Simulation summary

DFT (PBEsol) run on Ti2TaVGe4Si4 (C222) finished: volume = 14.4 Å³/atom
DFT (PBE) run on ordered HgSe₀.₄Te₀.₆ (11-20) (No. 160), thickness t = 6.9 Å finished: surface energy = 0.12 J/m2
r2SCAN meta-GGA run on MoFe2B4 (Immm), (001) surface, 12.5 Å film (remark: doubtful) finished: work function = 4.36 eV
r2SCAN+D3(BJ) run on ordered Hf₀.₅Zr₀.₅STe (No. 6), neutral S vacancy (V_S) (next to 2 Hf and 1 Zr), simulation box of 24 atoms finished: mean outward shift of the defect site's first shell of neighbours = 0.396 Å, largest shift of a host atom = 0.403 Å
DFT (PBEsol) run on RbPb₂AsBr₂ (11-20) (No. 187), thickness t = 6.4 Å finished: electron affinity = 3.88 eV
DFT-LDA run on Ba₂SrTi₃O₉ (No. 99) finished: lattice constant a = 3.912 Å, lattice constant c = 11.78 Å
DFT-LDA run on CoPt₂NiSi₂ (11-20) (No. 160), thickness t = 3.9 Å finished: computed band gap = 0.00 eV
HSE06@PBE run on BiSbTe₃ (No. 160), sheet, 3-layer (remark: doubtful) finished: ionization energy = 4.72 eV